{"formula": "Mn2RhS4", "sg": "P4122", "xc": "r2SCAN shifted to the HSE06 gap", "computed excess of the optical onset over the energy gap [eV]": 0.12, "direct absorption edge (α = 10 μm⁻¹) [eV]": 1.28, "absorption coefficient at 589 nm from direct transitions [per μm]": 22, "maximum theoretical PV efficiency for a 0.5-micrometer-thick absorber (direct absorption only) [%]": 28.7}
{"formula": "AgSbSCl2", "sg": "Cmcm", "xc": "r2SCAN+rVV10", "m_h* (∥ b) [m₀]": 0.79, "hole eff. mass (c direction) [m₀]": 0.99, "a-axis hole effective mass [m₀]": 3.2}
{"formula": "C₂₆H₂₈Cl₂N₄O₂RuS₂", "sg": "C2, No. 5", "xc": "r2SCAN+rVV10", "nitrogen 2p occupation number per atom": 3.6, "centroid of the occupied N 2p PDOS (E_VBM = 0) [eV]": -5.02, "hydrogen 1s occupation number per atom": 0.7, "centroid of the occupied H 1s PDOS (E_VBM = 0) [eV]": -6.59, "ruthenium 4d occupation number per atom": 7.0, "centroid of the occupied Ru 4d PDOS (E_VBM = 0) [eV]": -1.69}
{"formula": "Rb₂UZr₂Se₆", "sg": "C2/m, No. 12", "xc": "r2SCAN+rVV10", "DOS at E_F with SOC [per eV per atom]": 0.35}
{"formula": "Cr₂TeSe₂", "sg": "Immm, No. 71", "xc": "HSE", "computed bandgap E_g for a single spin orientation [eV]": 1.99}
{"formula": "Hf₁₀Si₇", "sg": "P3̄1m, No. 162", "xc": "r²SCAN", "ω_p [eV]": 2.63, "root mean square (RMS) electron velocity on the Fermi surface [×10⁵ m/s]": 3.45, "ρλ [×10⁻¹⁶ Ω m²]": 25.8, "lowest free-carrier plasma energy [eV]": 1.96, "largest intraband plasma frequency [eV]": 3.63, "product of resistivity and electron mean free path along the most favourable axis [×10⁻¹⁶ Ω m²]": 14.7}
{"formula": "LaCu₂Si", "sg": "R3̄m, No. 166", "xc": "r²SCAN", "computed band-gap energy [eV]": 0.00}
{"formula": "Cr₅(PO₄)₄", "sg": "P1̄, No. 2", "xc": "r2SCAN+U", "bulk-to-shear modulus ratio": 1.88, "longitudinal sound velocity [km/s]": 6.58, "shear wave velocity [km/s]": 3.67, "average elastic wave velocity v_m [km/s]": 4.09, "Debye temperature [K]": 532, "κ_min [W m-1 K-1]": 1.5}
{"formula": "MnIrTe₄", "sg": "P2/m, No. 10", "xc": "r2SCAN+rVV10", "density of states at the Fermi energy [per eV per atom]": 0.36}
{"formula": "La₁₂In₃Bi", "sg": "P4/mmm, No. 123", "xc": "r²SCAN", "lanthanum 5d occupation number per atom": 2.3, "band center ε_5d − E_F of occupied La states [eV]": -1.09, "lanthanum 4f occupation number per atom": 0.1, "band center ε_4f − E_F of occupied La states [eV]": -0.76, "indium 5s occupation number per atom": 1.2, "band center ε_5s − E_F of occupied In states [eV]": -5.15}
{"formula": "Na₂S₂O₃", "sg": "P2₁/c, No. 14", "xc": "r²SCAN", "second-order elastic constant C46 [GPa]": 2.4}
{"formula": "Tl₂UO₂Cl₄", "sg": "C2/m, No. 12", "xc": "r2SCAN shifted to the HSE06 gap + SOC", "refractive index at 48° from [001] at a wavelength of 589 nm": 1.96, "n (E ∥ b, λ = 589 nm)": 2.01, "589 nm refractive index along an indicatrix axis inclined at 38° to a": 2.03}